Simulation summary

Formula; Symmetry; System; Theory; Remark; Result
orthorhombic VGaB; #63; -; DFT (r2SCAN); the magnetic order is undecided; total magnetic moment per atom 0.00 μB per atom
triclinic Sr12PbBi5PtSc5O36; #1; (210)-oriented surface; DFT (r2SCAN); may be polar; surface energy 1.16 J/m²
orthorhombic Gd3Al4SiO11N; #22; -; DFT (r2SCAN); -; "shear elastic modulus 110 GPa; E 276 GPa"
cubic AsS3; #199; -; r2SCAN+rVV10; -; ΔE_f 0.05 eV atom⁻¹
tetragonal Mg2Ni2Zn; #139; -; DFT (r2SCAN); -; "calculated density 5.35 g/cm³; energy relative to competing phases 75 meV per atom; cohesive energy 2.98 eV atom⁻¹; DOS at E_F 0.49 per eV per atom"
tetragonal C3S; #130; -; r2SCAN+U ΔSCF, scaled to measurement; -; "lowest Ce³⁺ 4f–5d absorption energy 3.09 eV; E_em(Ce³⁺, 5d → 4f) 2.70 eV"
tetragonal Hf8Cu5Pb2; #139; (001)-oriented surface; DFT (r2SCAN); -; r²SCAN adsorption energy E_ads of molecularly adsorbed H2 -0.33 eV
tetragonal Hg2GeTe4; #82; -; r2SCAN+rVV10; -; total magnetic moment per atom 0.00 μB per atom
orthorhombic BaNb8O14; #55; -; HSE06 with spin-orbit coupling; -; computed energy gap 0.86 eV
rhombohedral KBaSr8Cu9P9; #160; -; r2SCAN+rVV10; -; ΔE_f -0.89 eV atom⁻¹
monoclinic Na2CaCu2Si2Se6; #5; -; r2SCAN+rVV10; -; "calculated density 4.06 g/cm³; energy relative to competing phases 43 meV per atom; cohesive energy 3.88 eV atom⁻¹"
cubic PrRhTe; #216; (110)-oriented surface; DFT (r2SCAN); 4f levels left out; VBM depth below vacuum 3.33 eV
monoclinic Cs3RbTlAl3S8; #9; -; hybrid DFT (HSE06); -; computed energy gap 2.74 eV
triclinic Ba9Ca3La4Fe8O30; #1; -; r2SCAN+U; -; "calculated density 5.71 g/cm³; energy relative to competing phases -2 meV per atom"
orthorhombic BaZr6Pb; #63; -; DFT (PBEsol); -; total magnetic moment per atom 0.00 μB per atom
tetragonal Zr2CuSi2PSe; #129; -; r2SCAN+rVV10; -; ΔE_f -0.99 eV atom⁻¹